Relaxed structures from a DFT study of a Si vacancy near the interface of HfO2/SiO2 on Si0.5Ge0.5(001) strained to Si

They can include metastable forms and reference structures, such as a clean host or a free molecule. Learned potentials proposed many of the starting structures, and made any amorphous part.

A periodic cell (Ge40H4Hf33O130Si81), relaxed in r2SCAN:
288
Lattice="10.8885 0 0 0 10.8885 0 1.0953 -0.3708 38.3968" pbc="T T T"
O 2.838 2.774 0.003
O 8.293 8.143 0.043
Si 9.455 9.276 0.137
Si 4.038 3.872 0.162
Si 1.967 7.063 0.25
Si 4.032 9.452 0.24
Si 1.598 1.755 0.272
Si 7.216 6.969 0.348
Si 7.49 1.805 0.42
Si 9.131 3.619 0.426
Si 0.187 8.116 1.439
Si 2.831 0.119 1.503
Si 5.649 2.737 1.532
Ge 5.602 8.23 1.531
Si 8.482 0.05 1.577
Si 3.025 5.495 1.581
Ge 0.072 2.799 1.687
Si 8.341 5.416 1.673
Si 4.254 1.397 2.935
Ge 1.506 9.554 2.859
Ge 7.016 9.609 2.945
Ge 6.965 4.064 3.029
Ge 1.551 4.201 2.989
Si 9.773 6.798 2.962
Ge 4.314 6.851 3.026
Ge 9.751 1.324 3.121
Si 2.916 2.773 4.34
Si 8.374 8.178 4.309
Si 2.885 8.264 4.3
Si 5.585 0.023 4.357
Si 8.369 2.734 4.444
Si 0.191 5.497 4.441
Ge 5.669 5.458 4.43
Ge 0.249 -0.032 4.477
Si 4.234 9.536 5.744
Ge 1.615 1.422 5.836
Ge 6.97 1.36 5.782
Si 9.723 4.116 5.822
Ge 4.217 4.16 5.803
Ge 1.619 6.884 5.758
Ge 7.025 6.863 5.805
Ge 9.666 9.507 5.809
Si 5.286 7.896 7.106
Si 2.956 -0.003 7.211
Si 8.27 -0.048 7.202
Si 0.244 2.825 7.22
Ge 5.608 2.769 7.2
Si 8.356 5.468 7.216
Si 3.276 5.883 7.175
Ge 11.09 8.166 7.227
Si 9.688 1.369 8.546
Ge 1.76 4.324 8.527
Ge 6.827 9.36 8.536
Ge 4.266 1.388 8.636
Ge 6.863 4.242 8.643
Ge 1.682 9.439 8.642
Ge 9.693 6.811 8.651
Ge 5.649 -0.02 10.02
Si 11.027 -0.045 9.963
Si 8.299 2.733 9.979
Si 2.969 2.862 9.983
Ge 11.128 5.464 10.039
Si 5.356 5.653 10.035
Si 3.146 7.937 10.007
Si 8.3 8.177 10.018
Ge 1.546 1.397 11.195
Ge 9.642 4.082 11.373
Ge 6.931 6.795 11.402
Ge 4.286 9.481 11.418
Si 9.654 9.539 11.418
Ge 7.019 1.37 11.477
Si 4.297 4.138 11.484
Ge 1.605 6.862 11.458
Si 2.892 0.088 12.628
Ge 11.045 2.644 12.697
Si 8.297 5.449 12.811
Si 11.032 8.199 12.797
Si 8.329 -0.05 12.917
Si 5.621 2.733 12.876
Si 2.945 5.493 12.868
Ge 5.686 8.194 12.947
Ge 1.523 4.063 14.049
Ge 1.591 9.617 14.032
Si 4.224 1.307 14.139
Ge 9.742 1.296 14.245
Si 9.675 6.822 14.155
Ge 6.961 4.108 14.309
Ge 4.2 6.883 14.381
Ge 7.033 9.543 14.512
Si 2.625 2.497 15.383
Si 10.871 5.225 15.361
Si 0.53 0.191 15.527
Si 8.693 2.975 15.503
Si 3.249 8.794 15.526
Si 5.035 10.452 15.521
Si 5.837 5.77 15.654
Si 8.255 7.83 15.776
O 1.561 1.386 15.947
O 9.788 4.117 15.971
O 7.052 6.772 16.08
H 0.731 5.885 16.453
O 3.11 3.28 16.725
O 8.169 2.197 16.839
H 5.246 0.059 16.913
O 11.184 10.266 16.934
O 2.48 8.689 17
O 5.132 5.405 17.073
O 8.95 8.046 17.257
Si 1.283 9.368 17.882
Si 7.882 2.712 18.346
Si 2.622 3.356 18.269
O 6.504 3.556 18.252
O 10.056 5.889 18.34
O 1.098 3.96 18.373
Si 5.332 4.644 18.473
Si 9.81 7.479 18.522
O 11.243 8.229 18.558
O 9.263 3.443 18.825
O 2.703 1.876 18.892
O 3.844 4.191 18.966
Si 10.539 4.467 18.973
O 1.969 10.247 19.052
O 7.472 1.491 19.298
O 5.951 5.58 19.641
Si 2.091 0.756 19.866
O 9.022 7.736 19.949
O 0.596 1.293 20.232
O 6.697 10.065 20.316
O 10.775 4.704 20.546
Si 7.561 0.54 20.587
O 9.159 0.257 20.767
Si 6.418 5.185 21.144
O 2.962 0.583 21.211
Si 10.416 1.035 21.391
O 7.867 4.529 21.397
Si 9.229 7.989 21.544
Hf 6.032 8.797 21.649
O 5.322 4.148 21.778
O 6.419 6.658 21.847
O 10.407 8.945 21.898
O 7.109 1.207 21.979
O 3.291 5.753 21.995
O 10.055 2.415 22.239
Hf 9.754 4.464 22.153
O 4.178 8.229 22.208
O 9.355 6.577 22.397
O 7.895 8.571 22.382
O 2.884 3.14 22.504
Si 3.924 4.361 22.528
O 1.582 7.688 22.481
O 11.065 0.275 22.669
Si 3.047 7.181 22.699
O 5.423 10.277 22.909
Hf 3.18 1.031 23.124
Hf 0.723 9.228 23.449
O 11.326 4.813 23.473
O 2.613 9.951 23.618
Hf 7.62 6.638 23.663
Hf 6.61 0.848 23.868
O 4.936 1.959 23.916
O 1.619 1.809 24.064
O 6.505 5.01 24.148
O 3.873 4.599 24.185
Hf 10.464 1.535 24.292
O 8.439 1.979 24.339
O 8.894 4.865 24.277
O 3.381 7.206 24.375
O 5.915 7.618 24.366
Hf 1.877 3.824 24.503
Hf 4.469 9.193 24.456
O 11.496 7.825 24.987
Hf 10.464 6.029 25.064
O 8.768 7.453 25.116
O 10.666 10.596 25.064
O 6.251 10.146 25.223
Hf 7.536 3.607 25.34
Hf 5.074 5.925 25.312
O 3.747 0.335 25.383
O 11.031 3.073 25.588
O 1.414 5.478 25.795
O 6.613 1.67 25.878
Hf 4.575 2.199 26.052
O 2.749 3.007 26.228
O 5.622 4.012 26.258
Hf 2.189 7.315 26.338
O 3.748 8.771 26.359
O 6.734 6.272 26.649
O 3.794 6.023 26.836
O 9.824 5.994 26.937
O 8.634 9.769 26.852
Hf 6.849 -0.246 27.088
Hf 8.332 7.586 27.111
Hf 10.553 10.416 27.118
O 1.487 0.773 27.175
O 8.03 3.756 27.232
O 1.313 9.117 27.196
Hf 3.051 10.472 27.231
O 9.956 1.45 27.36
Hf 0.972 2.713 27.487
O 4.723 0.886 27.68
O 6.527 8.812 27.884
Hf 6.543 4.914 28.217
O 10.006 7.945 28.347
O 1.976 6.901 28.398
O 7.299 1.132 28.52
O 10.423 3.912 28.528
O 2.275 3.79 28.647
Hf 8.91 2.494 28.704
O 4.938 3.664 28.777
Hf 3.411 5.47 28.82
O 8.056 6.171 28.873
Hf 9.989 5.853 29.078
O 5.258 6.384 29.173
O 2.803 9.719 29.193
O 10.653 10.333 29.202
Hf 0.867 8.511 29.306
Hf 5.632 1.88 29.532
O 0.96 1.866 29.672
O 7.332 3.47 29.729
Hf 5.799 8.323 29.714
O 5.444 10.481 29.985
O 3.763 1.505 30.223
O 11.101 6.937 30.441
Hf 2.391 2.968 30.527
O 9.313 1.882 30.598
O 2.942 5.112 30.708
O 7.414 8.194 30.693
Hf 3.641 10.361 30.844
Hf 10.933 0.49 30.911
O 9.569 4.669 31.058
O 4.434 8.466 31.211
O 0.953 9.361 31.214
O 5.881 2.511 31.564
Hf 7.961 3.245 31.719
O 1.98 0.858 31.928
O 1.087 3.69 31.973
Si 10.608 4.504 32.276
Si 7.742 8.4 32.261
O 3.531 3.379 32.401
O 7.108 4.929 32.403
O 9.203 7.841 32.529
Hf 11.195 7.869 32.47
O 9.911 0.091 32.599
O 2.424 7.212 32.586
O 7.492 9.95 32.625
Si 4.864 2.602 32.842
Hf 2.543 5.184 32.787
O 7.834 1.703 32.946
O 11.265 5.812 32.947
O 3.247 9.838 33.02
O 6.532 7.59 33.082
Si 8.436 0.243 33.238
O 4.296 1.117 33.21
Si 2.783 0.475 33.315
O 4.756 5.943 33.267
Hf 4.088 7.951 33.281
O 9.787 3.581 33.371
Si 6.406 5.937 33.418
O 5.471 3.322 34.175
O 11.22 8.723 34.26
O 1.959 0.774 34.634
O 2.47 5.203 34.749
O 7.212 5.837 34.834
O 8.285 0.061 34.861
Si 10.011 3.43 35.034
O 3.448 7.62 35.14
O 11.537 2.879 35.374
O 3.515 2.542 35.649
O 8.814 2.506 35.567
O 9.674 4.912 35.569
O 9.286 7.464 35.571
Si 5.142 2.801 35.703
Si 10.781 8.141 35.693
O 6.223 1.569 35.839
Si 1.985 1.956 35.756
Si 8.521 6.051 35.788
Si 2.471 6.458 35.766
Si 7.835 1.238 35.871
O 11.851 6.983 36.053
O 10.838 9.22 36.938
O 5.475 3.8 36.952
O 1.889 1.264 37.218
O 2.896 5.897 37.233
O 7.922 5.95 37.295
O 8.178 0.77 37.368
H 5.72 9.634 37.39
H 10.725 3.643 37.491
O 4.002 7.964 38.224

A periodic cell (Ge40H4Hf33O130Si81, charge +1, net moment 1 μB), relaxed in r2SCAN:
288
Lattice="10.8885 0 0 0 10.8885 0 1.0953 -0.3708 38.3968" pbc="T T T"
O 2.804 2.709 0.044
O 8.266 8.096 0.098
Si 9.419 9.24 0.142
Si 3.988 3.827 0.171
Si 1.94 7.025 0.235
Si 1.544 1.706 0.272
Si 3.995 9.426 0.267
Si 7.424 1.779 0.446
Si 7.168 6.934 0.362
Si 9.021 3.613 0.49
Si 0.158 8.059 1.44
Si 2.78 0.069 1.545
Si 8.428 0.011 1.576
Si 5.583 2.716 1.576
Si 2.982 5.459 1.588
Ge 5.558 8.191 1.56
Ge 10.902 2.78 1.663
Si 8.193 5.382 1.777
Si 9.71 6.768 2.946
Ge 1.478 9.458 2.899
Si 4.201 1.372 2.957
Ge 1.497 4.162 2.969
Ge 6.974 9.577 2.954
Ge 9.697 1.304 3.097
Ge 4.264 6.806 3.053
Ge 6.779 4.058 3.163
Si 8.334 8.129 4.313
Si 5.54 -0.004 4.361
Si 2.852 2.748 4.355
Si 8.305 2.717 4.433
Si 0.138 5.464 4.415
Si 2.876 8.164 4.411
Ge 0.202 10.802 4.435
Ge 5.442 5.448 4.656
Ge 1.57 1.346 5.783
Ge 6.93 1.343 5.759
Si 9.693 4.072 5.78
Ge 1.586 6.713 5.805
Ge 7.016 6.832 5.839
Si 4.247 9.517 5.789
Ge 9.659 9.459 5.777
Ge 3.837 4.166 6.057
Si 11.082 2.731 7.141
Si 2.949 0.007 7.19
Si 8.365 0.029 7.197
Ge 5.558 2.777 7.197
Si 8.39 5.433 7.196
Ge 0.227 8.116 7.236
Si 5.616 8.191 7.203
Ge 1.805 4.143 8.262
Ge 4.301 1.345 8.63
Si 9.726 1.388 8.559
Ge 6.995 4.111 8.598
Ge 9.712 6.786 8.635
Si 4.319 6.854 8.625
Ge 7.053 9.526 8.583
Ge 1.584 9.554 8.606
Si 11.028 0.002 9.95
Si 3.014 2.845 9.929
Ge 0.376 5.431 9.89
Ge 5.735 0.021 10.04
Si 8.373 2.714 9.955
Si 5.629 5.476 9.996
Si 2.982 8.195 9.982
Si 8.395 8.194 10.038
Ge 1.576 1.421 11.181
Ge 9.73 4.095 11.307
Si 4.335 4.136 11.43
Ge 7.013 6.823 11.397
Ge 1.635 6.854 11.394
Ge 4.346 9.541 11.412
Si 9.719 9.557 11.43
Ge 7.08 1.41 11.491
Si 2.968 0.141 12.616
Ge 11.088 2.666 12.676
Si 3.009 5.524 12.809
Si 8.398 5.482 12.771
Si 11.095 8.193 12.772
Si 8.373 -0.037 12.905
Si 5.666 2.77 12.859
Ge 5.707 8.186 12.913
Ge 1.583 4.092 14.002
Ge 1.657 9.634 13.984
Si 4.285 1.348 14.143
Ge 9.781 1.314 14.227
Si 9.743 6.842 14.155
Ge 7.031 4.145 14.269
Ge 4.237 6.891 14.367
Ge 7.069 9.545 14.473
Si 10.939 5.238 15.349
Si 2.667 2.528 15.363
Si 0.576 0.197 15.482
Si 8.737 2.993 15.486
Si 3.294 8.818 15.504
Si 5.088 10.467 15.501
Si 5.885 5.778 15.632
Si 8.298 7.849 15.76
O 1.609 1.394 15.882
O 9.852 4.123 15.931
O 7.088 6.796 16.044
H 0.808 5.879 16.443
O 3.103 3.317 16.709
O 8.189 2.224 16.809
H 5.323 0.062 16.891
O 11.223 10.273 16.881
O 5.177 5.402 17.039
O 2.512 8.706 16.962
O 8.978 8.076 17.235
Si 1.313 9.384 17.853
O 6.5 3.538 18.231
Si 7.893 2.718 18.33
Si 2.623 3.383 18.262
O 10.074 5.911 18.302
O 1.101 3.985 18.359
Si 5.35 4.649 18.455
Si 9.835 7.5 18.509
O 11.271 8.246 18.521
O 9.265 3.471 18.792
O 2.704 1.902 18.873
O 3.852 4.221 18.937
Si 10.541 4.492 18.962
O 1.998 10.273 19.009
O 7.504 1.482 19.265
O 5.976 5.581 19.616
Si 2.099 0.774 19.849
O 9.048 7.753 19.928
O 0.595 1.288 20.205
O 6.695 10.073 20.297
O 10.766 4.73 20.531
Si 7.565 0.544 20.573
O 9.161 0.256 20.762
Si 6.421 5.19 21.132
O 2.968 0.595 21.189
Si 10.422 1.037 21.377
O 7.866 4.528 21.384
Si 9.232 7.998 21.533
Hf 6.028 8.806 21.637
O 5.316 4.157 21.755
O 6.418 6.664 21.829
O 10.407 8.955 21.892
O 7.101 1.22 21.956
O 3.287 5.76 21.982
Hf 9.752 4.47 22.148
O 10.061 2.422 22.216
O 4.177 8.233 22.194
O 9.349 6.583 22.378
O 7.894 8.579 22.362
O 2.881 3.146 22.487
Si 3.921 4.368 22.515
O 1.581 7.695 22.471
O 11.079 0.284 22.654
Si 3.046 7.187 22.689
O 5.423 10.282 22.896
Hf 3.175 1.04 23.111
Hf 0.724 9.233 23.441
O 11.324 4.82 23.463
O 2.615 9.959 23.603
Hf 7.616 6.644 23.651
Hf 6.607 0.858 23.852
O 4.929 1.961 23.903
O 1.618 1.819 24.055
O 6.502 5.017 24.139
O 3.871 4.604 24.171
Hf 10.463 1.543 24.277
O 8.436 1.988 24.321
O 8.891 4.869 24.26
O 3.379 7.212 24.365
O 5.912 7.624 24.355
Hf 4.467 9.2 24.448
Hf 1.876 3.833 24.495
O 11.491 7.829 24.979
Hf 10.459 6.032 25.057
O 8.762 7.454 25.106
O 10.663 10.606 25.052
O 6.246 10.155 25.21
Hf 7.532 3.611 25.333
Hf 5.069 5.93 25.303
O 3.739 0.34 25.378
O 11.023 3.079 25.577
O 1.408 5.482 25.789
O 6.609 1.677 25.863
Hf 4.569 2.203 26.043
O 2.743 3.013 26.22
O 5.616 4.016 26.248
Hf 2.183 7.32 26.331
O 3.742 8.776 26.35
O 6.725 6.276 26.645
O 3.787 6.027 26.829
O 8.631 9.767 26.841
O 9.813 5.992 26.93
Hf 6.849 -0.245 27.076
Hf 8.324 7.586 27.103
Hf 10.549 10.424 27.106
O 1.48 0.778 27.171
O 8.019 3.756 27.229
O 1.304 9.12 27.19
Hf 3.045 10.476 27.225
O 9.947 1.455 27.354
Hf 0.958 2.717 27.474
O 4.714 0.892 27.674
O 6.523 8.818 27.881
Hf 6.53 4.915 28.21
O 9.995 7.938 28.345
O 1.964 6.901 28.392
O 7.287 1.132 28.511
O 10.41 3.912 28.529
O 2.261 3.787 28.641
Hf 8.897 2.493 28.7
O 4.925 3.665 28.77
Hf 3.399 5.469 28.811
O 8.044 6.169 28.871
Hf 9.975 5.852 29.072
O 5.244 6.386 29.169
O 2.79 9.717 29.189
O 10.64 10.331 29.193
Hf 0.853 8.509 29.299
Hf 5.617 1.878 29.522
O 0.938 1.864 29.672
O 7.314 3.463 29.729
Hf 5.788 8.325 29.708
O 5.428 10.48 29.981
O 3.748 1.504 30.22
O 11.084 6.934 30.442
Hf 2.372 2.964 30.518
O 9.288 1.871 30.599
O 2.923 5.111 30.701
O 7.397 8.197 30.699
Hf 3.626 10.359 30.838
Hf 10.912 0.485 30.905
O 9.547 4.654 31.071
O 4.424 8.465 31.214
O 0.93 9.356 31.211
O 5.866 2.498 31.569
Hf 7.941 3.233 31.716
O 1.961 0.853 31.922
O 1.072 3.686 31.974
Si 10.591 4.493 32.283
Si 7.723 8.396 32.268
O 3.515 3.378 32.392
O 7.092 4.913 32.422
O 9.182 7.833 32.539
Hf 11.172 7.86 32.459
O 9.896 0.084 32.605
O 2.403 7.21 32.583
O 7.474 9.943 32.645
Si 4.842 2.597 32.838
Hf 2.525 5.18 32.771
O 11.245 5.806 32.949
O 7.821 1.701 32.964
O 3.226 9.834 33.023
O 6.514 7.58 33.087
Si 8.423 0.238 33.247
O 4.268 1.118 33.224
Si 2.757 0.47 33.309
O 4.734 5.937 33.267
Hf 4.068 7.948 33.271
O 9.786 3.564 33.388
Si 6.382 5.929 33.421
O 5.432 3.317 34.184
O 11.199 8.697 34.269
O 1.921 0.772 34.624
O 2.443 5.185 34.741
O 8.277 0.058 34.877
O 7.178 5.831 34.85
Si 9.984 3.418 35.045
O 3.426 7.607 35.142
O 11.499 2.863 35.434
O 8.782 2.506 35.595
O 9.649 4.902 35.581
O 9.258 7.448 35.601
O 3.478 2.522 35.68
Si 5.104 2.779 35.7
Si 10.761 8.112 35.694
O 6.187 1.551 35.834
Si 1.95 1.931 35.761
Si 8.491 6.033 35.792
Si 2.453 6.441 35.751
Si 7.802 1.235 35.871
O 11.836 6.965 36.077
O 5.433 3.759 36.975
O 10.801 9.186 36.956
O 1.861 1.208 37.218
O 2.889 5.868 37.221
O 7.897 5.918 37.31
O 8.107 0.78 37.39
H 5.709 9.612 37.433
H 10.541 3.75 37.567
O 3.963 7.945 38.25

A periodic cell (Ge40H4Hf33O130Si81, charge +1, net moment 1 μB), relaxed in r2SCAN:
288
Lattice="10.8885 0 0 0 10.8885 0 1.0953 -0.3708 38.3968" pbc="T T T"
O 2.832 2.719 0.027
O 8.325 8.094 0.061
Si 9.456 9.258 0.125
Si 4.018 3.836 0.155
Si 1.96 7.038 0.228
Si 4.017 9.44 0.212
Si 1.576 1.71 0.253
Si 7.21 6.949 0.328
Si 7.462 1.781 0.417
Si 9.077 3.605 0.428
Si 0.19 8.101 1.44
Si 2.814 0.073 1.512
Si 5.631 2.715 1.548
Ge 5.607 8.236 1.495
Si 8.46 0.024 1.573
Ge 10.921 2.766 1.643
Si 3.011 5.47 1.565
Si 8.275 5.391 1.699
Si 4.243 1.357 2.918
Ge 1.51 4.159 2.922
Si 9.737 6.787 2.928
Ge 1.512 9.5 2.899
Ge 6.999 9.589 2.948
Ge 4.329 6.848 2.973
Ge 9.73 1.306 3.108
Ge 6.899 4.056 3.083
Si 2.901 2.761 4.279
Si 8.356 8.146 4.318
Si 2.907 8.168 4.35
Si 5.557 -0.007 4.37
Si 0.168 5.477 4.373
Ge 0.249 -0.04 4.479
Si 8.354 2.726 4.456
Ge 5.567 5.464 4.497
Ge 1.783 6.565 5.729
Ge 1.627 1.441 5.808
Ge 6.917 1.379 5.767
Si 9.752 4.108 5.798
Ge 3.872 4.339 5.796
Ge 7.006 6.84 5.835
Ge 9.715 9.441 5.79
Si 4.237 9.492 5.786
Ge 5.46 2.876 7.141
Si 2.943 0.008 7.203
Si 8.35 0.01 7.194
Si 0.339 2.902 7.228
Si 8.385 5.44 7.21
Ge 0.326 8.006 7.178
Si 5.448 8.029 7.24
Si 9.761 1.432 8.535
Ge 4.265 1.4 8.616
Ge 6.958 4.112 8.59
Ge 1.932 4.44 8.576
Ge 9.726 6.788 8.633
Ge 1.57 9.522 8.593
Ge 6.956 9.461 8.556
Si 3.999 6.552 8.668
Si 11.001 -0.013 9.938
Si 8.342 2.698 9.95
Ge 5.683 0.023 10.021
Si 2.991 2.845 10.027
Si 5.566 5.424 10.033
Si 2.913 8.145 10.019
Si 8.362 8.188 10.023
Ge 11.151 5.451 10.06
Ge 1.545 1.386 11.2
Ge 9.647 4.072 11.367
Ge 6.969 6.809 11.378
Ge 4.31 9.51 11.391
Si 9.679 9.554 11.43
Ge 7.044 1.386 11.488
Si 4.331 4.092 11.519
Ge 1.56 6.88 11.492
Si 2.928 0.102 12.643
Ge 11.051 2.641 12.71
Si 2.974 5.513 12.84
Si 8.317 5.466 12.82
Si 11.03 8.216 12.837
Si 8.336 -0.049 12.913
Si 5.654 2.729 12.919
Ge 5.676 8.175 12.923
Ge 1.55 4.077 14.02
Ge 1.619 9.627 14.034
Si 4.249 1.308 14.169
Ge 9.749 1.289 14.247
Si 9.687 6.823 14.178
Ge 6.992 4.123 14.327
Ge 4.205 6.882 14.379
Ge 7.036 9.527 14.482
Si 2.637 2.517 15.388
Si 10.908 5.228 15.368
Si 0.548 0.197 15.533
Si 8.72 2.977 15.521
Si 3.261 8.795 15.54
Si 5.058 10.442 15.532
Si 5.841 5.773 15.671
Si 8.26 7.83 15.789
O 1.56 1.411 15.927
O 9.836 4.105 15.96
O 7.045 6.788 16.084
H 0.781 5.885 16.451
O 3.097 3.311 16.722
O 8.187 2.195 16.842
H 5.31 0.029 16.922
O 11.206 10.265 16.926
O 2.487 8.679 17
O 5.116 5.416 17.073
O 8.954 8.065 17.256
Si 1.294 9.365 17.892
O 6.5 3.562 18.206
Si 2.613 3.365 18.276
O 10.055 5.895 18.311
Si 7.876 2.719 18.351
O 1.091 3.97 18.369
Si 5.33 4.644 18.474
Si 9.81 7.483 18.528
O 11.246 8.229 18.55
O 9.255 3.459 18.815
O 2.694 1.875 18.869
O 3.843 4.191 18.964
Si 10.532 4.481 18.976
O 1.985 10.25 19.045
O 7.452 1.504 19.296
O 5.962 5.573 19.632
Si 2.095 0.762 19.866
O 9.019 7.734 19.942
O 0.596 1.289 20.219
O 6.691 10.069 20.305
O 10.766 4.73 20.54
Si 7.555 0.542 20.584
O 9.156 0.267 20.739
Si 6.42 5.188 21.145
O 2.971 0.592 21.201
Si 10.411 1.038 21.38
O 7.865 4.526 21.386
Si 9.225 7.993 21.542
Hf 6.026 8.805 21.649
O 5.318 4.152 21.767
O 6.421 6.664 21.836
O 10.408 8.949 21.877
O 7.11 1.206 21.976
O 3.287 5.755 21.983
O 10.053 2.421 22.221
Hf 9.749 4.467 22.157
O 4.173 8.229 22.187
O 9.348 6.581 22.39
O 7.894 8.58 22.376
O 2.883 3.141 22.495
Si 3.92 4.364 22.521
O 1.578 7.69 22.468
O 11.054 0.276 22.658
Si 3.043 7.183 22.687
O 5.411 10.285 22.903
Hf 3.182 1.035 23.124
Hf 0.719 9.228 23.438
O 11.324 4.816 23.464
O 2.607 9.953 23.605
Hf 7.616 6.646 23.661
Hf 6.607 0.85 23.868
O 4.934 1.964 23.913
O 1.613 1.81 24.052
O 6.502 5.016 24.137
O 3.868 4.604 24.176
Hf 10.46 1.535 24.285
O 8.435 1.984 24.328
O 8.891 4.866 24.264
O 3.378 7.211 24.363
O 5.909 7.625 24.353
Hf 1.874 3.826 24.496
Hf 4.461 9.197 24.452
O 11.492 7.824 24.976
Hf 10.461 6.029 25.059
O 8.766 7.455 25.11
O 10.662 10.596 25.053
O 6.245 10.148 25.217
Hf 7.531 3.609 25.332
Hf 5.069 5.928 25.303
O 3.741 0.337 25.372
O 11.025 3.075 25.577
O 1.41 5.478 25.789
O 6.61 1.671 25.873
Hf 4.572 2.202 26.05
O 2.743 3.006 26.218
O 5.616 4.014 26.245
Hf 2.183 7.315 26.329
O 3.743 8.772 26.352
O 6.729 6.27 26.639
O 3.789 6.025 26.827
O 8.629 9.766 26.844
O 9.817 5.989 26.931
Hf 6.844 -0.252 27.083
Hf 8.326 7.584 27.106
Hf 10.547 10.417 27.107
O 1.48 0.773 27.166
O 8.023 3.754 27.225
O 1.305 9.115 27.187
Hf 3.043 10.472 27.224
O 9.949 1.45 27.348
Hf 0.963 2.712 27.475
O 4.717 0.882 27.672
O 6.524 8.805 27.877
Hf 6.535 4.911 28.207
O 9.998 7.938 28.343
O 1.968 6.897 28.39
O 7.292 1.126 28.514
O 10.415 3.908 28.524
O 2.267 3.784 28.638
Hf 8.901 2.489 28.695
O 4.931 3.655 28.761
Hf 3.401 5.467 28.808
O 8.047 6.166 28.867
Hf 9.979 5.848 29.071
O 5.249 6.377 29.166
O 2.792 9.715 29.183
O 10.644 10.328 29.191
Hf 0.857 8.506 29.296
Hf 5.624 1.875 29.521
O 0.949 1.861 29.665
O 7.321 3.463 29.722
Hf 5.793 8.316 29.706
O 5.435 10.47 29.973
O 3.756 1.499 30.217
O 11.091 6.931 30.437
Hf 2.382 2.96 30.515
O 9.3 1.874 30.592
O 2.934 5.106 30.698
O 7.407 8.192 30.688
Hf 3.633 10.353 30.832
Hf 10.922 0.483 30.9
O 9.557 4.657 31.058
O 4.427 8.457 31.204
O 0.941 9.354 31.205
O 5.874 2.498 31.559
Hf 7.951 3.233 31.709
O 1.971 0.85 31.916
O 1.08 3.683 31.966
Si 10.599 4.494 32.271
Si 7.732 8.395 32.257
O 3.522 3.373 32.391
O 7.098 4.916 32.4
O 9.191 7.833 32.531
Hf 11.182 7.859 32.453
O 9.903 0.083 32.593
O 2.412 7.206 32.578
O 7.481 9.943 32.627
Si 4.853 2.594 32.831
Hf 2.533 5.177 32.769
O 11.253 5.804 32.941
O 7.827 1.699 32.952
O 3.239 9.831 33.012
O 6.519 7.582 33.074
Si 8.43 0.236 33.232
O 4.283 1.113 33.213
Si 2.772 0.467 33.301
O 4.743 5.934 33.26
Hf 4.078 7.944 33.267
O 9.787 3.564 33.371
Si 6.393 5.929 33.406
O 5.455 3.314 34.171
O 11.215 8.711 34.253
O 1.941 0.767 34.618
O 2.451 5.188 34.738
O 7.2 5.831 34.826
O 8.287 0.052 34.86
Si 9.999 3.419 35.028
O 3.438 7.608 35.135
O 11.52 2.865 35.397
O 8.802 2.501 35.58
O 9.666 4.904 35.562
O 9.275 7.458 35.575
Si 1.97 1.938 35.744
O 3.5 2.527 35.66
Si 5.127 2.781 35.689
Si 2.459 6.446 35.747
Si 10.774 8.13 35.68
O 6.209 1.552 35.828
Si 8.512 6.041 35.768
Si 7.822 1.229 35.859
O 11.844 6.978 36.061
O 10.823 9.211 36.935
O 5.457 3.767 36.956
O 1.883 1.223 37.202
O 2.881 5.875 37.219
O 7.914 5.935 37.282
O 8.142 0.76 37.369
H 5.69 9.636 37.363
H 10.639 3.682 37.5
O 3.998 7.939 38.217
